First-principles data

Be-doped, O-deficient tetragonal HfO2 (P42/nmc) with Be on 3.12% of cation sites and compensating vacancies on 1.56% of O sites (coherent with the (001) plane of the polar phase at 0% biaxial strain, in its own most stable orientation, one SQS supercell (Hf31BeO63)) was studied in HSE06 on r²SCAN+rVV10 geometries (remark: the same calculation in r2SCAN+rVV10 missed its lab check; the tetragonal cell is distorted, and is tetragonal only on average), where its energy relative to the polar orthorhombic Pca2_1 film equals 31.7 meV per formula unit.
Within LAK ΔSCF on r²SCAN geometries, an O atom (neighbours Ga at 1.85 Å (which has 4 O), Ga at 1.96 Å (5 O), Zn at 2.01 Å (4 O), Ga at 2.18 Å (5 O)) in amorphous Ga-Zn oxide (Ga:Zn = 1:1) (defect-free, quenched sample 5) (remark: not checked against measurements; a learned potential made the glass) is found to have an O 1s chemical shift in binding energy, referenced to the average of all O sites in the defect-free film of 0.24 eV.
SiH3 adsorbed on the clean m-HfO2(-111) surface (associative (non-dissociative) adsorption at 0.76 nm⁻²) was studied in r²SCAN+rVV10, where its shortest interfacial Si-O bond, adsorbate Si to substrate O equals 1.65 Å and its maximum change in Si–H bond length upon adsorption equals 0.009 Å.
Within DFT (LDA), zinc and tungsten co-doped Hf0.5Zr0.5O2, antipolar orthorhombic phase (Pbca), at 3.12% and 3.12% of cation sites, respectively (no applied stress, one SQS realization with cell contents Hf15Zr15ZnWO64) (remark: not checked against measurements) is found to have an E − E_Pca2_1 of -15.8 meV per formula unit.
the gas-phase ion-pair formation e⁻ + MoCl5(hmds) → MoCl5⁻ + hmds⁺ (rearranged) + e⁻ (hmds: bis(trimethylsilyl)amido) was studied in ωB97M-V//ωB97X-D3(BJ) (remark: not checked against measurements; far from the other functionals), where its reaction threshold energy from thermochemistry at 0 K equals 2.50 eV.
An In atom (bonded to 6 O; 3.43 Å from the defect) at an O vacancy (charge +2; the missing O was bonded to 3 In; nearest metals In at 2.2 Å, In at 2.3 Å, In at 2.5 Å, In at 3.4 Å and In at 3.4 Å) in amorphous In-Ga oxide (In:Ga = 2:1) was studied in DFT (r2SCAN) (remark: such values missed their lab check, which had only other elements; a learned potential made the glass), where its ¹¹⁵In NMR quadrupolar coupling parameter C_Q equals -232 MHz and its electric-field-gradient (EFG) asymmetry η equals 0.79.
the F-43m ZnSe host with bromine incorporated at 3.12% of the selenium lattice positions (6.9×10²⁰ cm⁻³) (periodically repeated neutral dopants, lattice constants fixed at the undoped r2SCAN values, no SOC) was studied in HSE06 on r²SCAN geometries (remark: not checked against measurements), where its electron–dopant scattering potential (rms matrix element × cell volume) for states 0.55 Å⁻¹ apart and 1.38 eV from the band edge equals 21 eV Å³.
Within LAK on r²SCAN geometries, an O atom (bonded to 1 In and 2 Ga; 2.91 Å from the defect) at an O vacancy (charge 0; the missing O was bonded to 1 In and 3 Ga; nearest metals Ga at 1.4 Å, In at 2.0 Å, Ga at 2.3 Å, Ga at 2.6 Å and Ga at 3.5 Å) in amorphous In-Ga-Zn oxide (In:Ga:Zn = 1:2:1) (remark: such values missed their lab check; a learned potential made the glass) is found to have a C_Q (e²qQ/h) of ¹⁷O of 4.09 MHz.
Within HSE06 on r²SCAN geometries, an O atom (bonded to 3 Ga; 3.42 Å from the defect) at interstitial H (charge +1; as a hydroxyl; nearest metals Ga at 2.5 Å, Ga at 2.6 Å, In at 2.8 Å, Ga at 2.8 Å and Ga at 2.8 Å) in amorphous indium-gallium oxide (1:5 In:Ga) (remark: such values missed their lab check; a learned potential made the glass; includes a lasting rearrangement of the glass) is found to have a C_Q (e²qQ/h) of ¹⁷O of 5.45 MHz.
Within rev-vdW-DF2, CH3C(O)O(ads) on Pt(111) (remark: this method missed its lab check) is found to have a formation energy w.r.t. CH4(g) + H2O(g) + H2(g) of 1.98 eV.
Within PBE0-D3(BJ)//ωB97X-D3(BJ), the product complex of the gas-phase abstraction IrH(CO)4 + O → Ir(CO)4 + OH (triplet) (remark: not checked against measurements; strong spin-orbit coupling is left out) is found to have an enthalpy minus the summed enthalpies of the isolated reactants, all at 298 K of -142.7 kJ/mol.
Within rev-vdW-DF2, the cyclic adsorbate cyclo[C(CH)CCCHCH(O)] on an Ir(100) slab (remark: this method missed its lab check) is found to have a formation energy w.r.t. CH4(g) + H2O(g) + H2(g) of 7.31 eV.
Within LC-ωPBE-D3(BJ)/SMD//B3LYP-D4, Si-O bond breaking by H3PO4(aq) in SiO2 modeled as a SiF3-OSiF3 cluster (3 additional explicit water molecules, 1 M etchant, associative pathway, not the lowest path found) (remark: this method missed its lab check) is found to have an activation free energy at 25 °C (largest rise from the reactants or any earlier minimum) of 55.5 kJ/mol.
an H-occupied O vacancy in amorphous In-Al oxide with In:Al = 2:1 was studied in HISS (remark: a learned potential made the glass; not checked against measurements), where its standard deviation over sites of the lowest single-hop barrier, charge +1, from H on metal to a hydroxyl equals 0.20 eV.
Within RPBE//r²SCAN+rVV10, the ligand transfer F* + HBr → Br* + HF, which hands Br to a top Si atom (originally bonded to 3 O and 1 F) on α-cristobalite SiO2(101) with 4.9 F per nm² (1.63 nm² cell) (remark: r2SCAN+rVV10 missed its lab check on barriers) is found to have an Ea from the adsorbed state of 1.80 eV, an energy of the TS referenced to the separated reactants of 1.90 eV, a reverse activation barrier relative to the adsorbed products of 1.23 eV and an overall barrier height with desorption, max(Ej − Ei) for state j after state i of 1.90 eV.
Within rev-vdW-DF2, WOF4 adsorbed on (112)-oriented, Si-terminated tetragonal WSi2 after prior adsorption of 6.4 Cl atoms/nm² (surface cell area 1.24 nm²) (remark: the surface itself rearranges; the layer has a lower arrangement that the search missed; may include a further rebuilding of the surface) is found to have a net adsorbate charge (Bader partitioning of the electron density) of -0.09 e, an adsorption-induced work function change of 0.26 eV and a maximum harmonic vibrational wavenumber of the adsorbate of 1029 cm-1.
cadmium telluride (F-43m) (under equibiaxial tensile strain in the (110) plane, relaxed along the normal) was studied in DFT-PBEsol (remark: past the first instability in r2SCAN), where its true stress averaged over the two in-plane directions at ε_biax = 12% equals 6.17 GPa, its true stress averaged over the two in-plane directions at ε_biax = 14% equals 6.56 GPa, its true stress averaged over the two in-plane directions at ε_biax = 16% equals 6.70 GPa, its true stress averaged over the two in-plane directions at ε_biax = 18% equals 6.63 GPa and its true stress averaged over the two in-plane directions at ε_biax = 20% equals 6.28 GPa.
A magnesium-for-silicon substitution next to a magnesium-for-silicon substitution in 4H-silicon carbide (4H polytype, Si(h) and Si(k) sites, q = +1, S = 5/2, symmetry ~Cs) was studied in hybrid DFT (HSE06), where its net spin magnetization summed over all C sites equals 4.59 electrons, its net spin magnetization summed over all Mg sites equals 0.27 electrons and its net spin magnetization summed over all Si sites equals 0.14 electrons.
Within optB88-vdW//rev-vdW-DF2, the elementary step AlH(CH3)* → Al(CH3)* + H* at the Al/Ru-terminated (110) surface of RuAl (remark: the same calculation in rev-vdW-DF2 missed its lab check; the top lies below the separated reactants or products) is found to have a transition-state energy relative to the adsorbed reactant of 0.07 eV.
Within DFT-PBEsol, perovskite SrZrO3 with 2 Gd for Sr and 1 Sr vacancy in 8 formula units (lowest arrangement found, stress-free, space group Pm, pseudocubic axes a ≤ b ≤ c) (remark: the same calculation in r2SCAN+rVV10 missed its lab check; the cell is polar, so this may be a frozen ferroelectric's response) is found to have a soft-mode frequency ωs in the a direction of 82 cm-1, a frequency of the b-polarised soft phonon of 201 cm-1, a soft TO mode frequency for E ∥ c of 199 cm-1, a Δε_soft/ε_ion along a of 0.22, a soft-mode dielectric strength normalised to the sum over all polar phonons (E ∥ b) of 0.11 and a soft-mode fraction of the ionic dielectric tensor component ε_ion,cc of 0.11.
An O atom (bonded to 2 In and 1 Zn; to 2 In and 2 Zn without the defect; 1.80 Å from the defect) at interstitial H (charge +1; as a hydroxyl; nearest metals In at 2.7 Å, Zn at 2.9 Å, In at 3.0 Å, Zn at 3.0 Å and In at 3.0 Å) in amorphous In-Ga-Zn oxide (In:Ga:Zn = 2:2:1) was studied in DFT (r2SCAN) (remark: such values missed their lab check; a learned potential made the glass; includes a lasting rearrangement of the glass), where its C_Q (e²qQ/h) of ¹⁷O equals 3.69 MHz and its electric-field-gradient (EFG) asymmetry η equals 0.48.
Within optB88-vdW//rev-vdW-DF2, the reaction Al(iPr-amd)Cl* → Al(iPr-amd)* + Cl* on Al-terminated Ni2Al3(10-11) (iPr-amd: N,N'-diisopropylacetamidinate) (remark: the same calculation in rev-vdW-DF2 missed its lab check) is found to have a transition-state energy relative to the adsorbed reactant of 1.09 eV.
Within optB86b-vdW on r²SCAN geometries, ruthenium diffusing by the vacancy mechanism in rhodium silicide (Pnma) (Rh-substitutional, in a pair with V_Rh, axes chosen so that c > a > b) (remark: not checked against measurements) is found to have a binding energy of the solute–vacancy pair (positive values mean binding) of 0.08 eV.
Zn-S bond breaking by HF(aq) in ZnS modeled as a Zn(OH)(H2O)2-SH cluster (3 additional explicit waters, etchant concentration 1 mol/L, via initial coordination of the entering group to the metal) was studied in ωB97M-V/C-PCM//B3LYP-D4 (remark: this method missed its lab check; the metal has fewer neighbors than in many solids, so may react far more easily than its film; the metal may hold too few waters; ωB97M-V's barriers on metals are below measured ones), where its activation free energy at 25 °C (largest rise from the reactants or any earlier minimum) equals 65.5 kJ/mol and its per-bond log10 TST rate (rate in s⁻¹) for 1 M etchant at T = 25 °C equals 1.3.